Task: estimate the PET-OMAD-S (machine-learned potential) result for lithium hexafluorophosphate in R3̄, No. 148.
Answer: elastic constant C44 18.83 GPa, Poisson's ratio (Hill average) 0.140, longitudinal speed of sound in a polycrystal 3.814 km/s, transverse speed of sound in a polycrystal 2.469 km/s and elastic Debye temperature 358.9 K

Q: What does PBEsol give for MoRu₂Al in Fm3̄m, No. 225?
A: The elastic constant C44 is 118.8 GPa, the Drude plasma energy (mean over directions) is 3.780 eV, the resistivity times mean free path, ρλ (mean over directions) is 10.61 10⁻¹⁶ Ω m², the Poisson's ratio (Hill average) is 0.338, the longitudinal speed of sound in a polycrystal is 6.358 km/s and the transverse speed of sound in a polycrystal is 3.144 km/s.

Q: What does PBE give for rock-salt YSe in Fm-3m?
A: The elastic constant C44 is 13.23 GPa, the Poisson's ratio (Hill average) is 0.327, the longitudinal speed of sound in a polycrystal is 4.558 km/s, the transverse speed of sound in a polycrystal is 2.314 km/s and the elastic Debye temperature is 267.7 K.

Task: estimate the PET-OMAD-S (machine-learned potential) result for NbVC in P3m1.
Answer: elastic constant C44 47.15 GPa, Poisson's ratio (Hill average) 0.345, longitudinal speed of sound in a polycrystal 6.497 km/s, transverse speed of sound in a polycrystal 3.161 km/s and elastic Debye temperature 459.1 K

Q: What does PET-OMAD-S (machine-learned potential) give for aluminum diboride in P6/mmm, No. 191?
A: The elastic constant C44 is 26.81 GPa and the Poisson's ratio (Hill average) is 0.262.

Task: estimate the PBE result for zinc selenide.
Answer: elastic constant C44 37.02 GPa, Poisson's ratio (Hill average) 0.294, longitudinal speed of sound in a polycrystal 4.277 km/s, transverse speed of sound in a polycrystal 2.310 km/s and elastic Debye temperature 267.9 K
Measurements on it find a C44 of 44.05 GPa (cubic, single crystal, 298 K), a Poisson's ratio of 0.28 (sphalerite, CVD material), a longitudinal speed of sound of 4.37 km/s, a transverse speed of sound of 2.46 km/s and a Debye temperature of 273 K (cubic, 300 K).

Q: What does PET-OMAD-S (machine-learned potential) give for scandium monoselenide in P6₃/mmc, No. 194?
A: The elastic constant C44 is 74.12 GPa, the Poisson's ratio (Hill average) is 0.287, the longitudinal speed of sound in a polycrystal is 5.144 km/s, the transverse speed of sound in a polycrystal is 2.809 km/s and the elastic Debye temperature is 344.1 K.

Q: What does PBEsol give for ScAu₂Al in Fm3̄m, No. 225?
A: The elastic constant C44 is 37.24 GPa, the Poisson's ratio (Hill average) is 0.408, the longitudinal speed of sound in a polycrystal is 3.844 km/s, the transverse speed of sound in a polycrystal is 1.513 km/s and the elastic Debye temperature is 197.6 K.